First-principles data

Formula; Space group; Functional; Remark; Result
In3NPAs; P3m1, #156; PET-MAD-S 1.6 (machine-learned potential); -; E_f -0.11 eV/atom
ZrMoS4; Cm, #8; GFN1-xTB (tight binding); "doubtful: it relaxed to a cell whose proportions differ from the given one's by over 8%; without LO-TO splitting"; top zone-centre optical mode 343 cm⁻¹